Calculations on an isolated slab with 8 metal-atom layers built from bulk ferroelectric Pca21 ZrO2 in the (101) orientation (polar axis: c, cell area: 37 Å², adsorbed H2O: 4 per face, H⁺ moved from positive to negative face: 1) with r²SCAN+rVV10 (remark: not checked against measurements) yield a cation interlayer relaxation Δd_7,8 vs. bulk (counted from the P+ surface) of -1.0 %.
Calculations on an isolated slab with 8 metal-atom layers built from bulk ferroelectric Pca21 Hf0.5Zr0.5O2 in the (101) orientation (polar axis [001], Hf planes alternating with Zr planes, adsorbed F⁻ (positive face) and F on O sites (negative face), each at a coverage of 1 per 37 Å²) with r²SCAN+rVV10 (remark: not checked against measurements) yield a cation interlayer relaxation Δd_7,8 vs. bulk (counted from the P+ surface) of -9.1 %.
Calculations on an isolated slab with 12 metal-atom layers built from bulk ferroelectric Pca21 HfO2 in the (011) orientation (polar axis: c, cell area: 37 Å², adsorbed H2O: 3 per face, H⁺ moved from positive to negative face: 1) with r²SCAN+rVV10 (remark: not checked against measurements) yield a cation interlayer relaxation Δd_7,8 vs. bulk (counted from the P+ surface) of -0.2 %, a cation interlayer relaxation Δd_8,9 vs. bulk (counted from the P+ surface) of 0.2 %, a cation interlayer relaxation Δd_9,10 vs. bulk (counted from the P+ surface) of -0.2 %, a cation interlayer relaxation Δd_10,11 vs. bulk (counted from the P+ surface) of 1.3 % and a cation interlayer relaxation Δd_11,12 vs. bulk (counted from the P+ surface) of -4.2 %.